Calculated properties

Calculations on tetragonal RhCrHf2 (space group P4/mmm, no. 123) with PBEsol yield a lowest zone-centre optic mode frequency (negative when imaginary) of 89.85 cm⁻¹. With vdW-DF-cx, we obtain for rhombohedral CuAuSr2 (space group R3m, no. 160) a formation energy from the elements of -0.30 eV/atom. Calculations on monoclinic Cs2TeBr3Cl3 (space group Cm, no. 8) with r2SCAN yield a hole effective mass (harmonic mean over directions) of 1.600 m₀. Calculations on Ra2Mg4Se3S3 (space group C2) with PBEsol yield a hole effective mass (harmonic mean over directions) of 0.400 m₀, a Voigt–Reuss–Hill shear modulus of 28.14 GPa, a Young's modulus E in the Hill approximation of 71.51 GPa, a highest phonon frequency at q = 0 for the cell used in the calculation of 309.6 cm⁻¹, a ΔE_mix vs. Immm RaMg2S3 and Immm RaMg2Se3 of -0.800 meV atom⁻¹ and a Poisson's ratio from the Hill-averaged bulk and shear moduli of 0.271.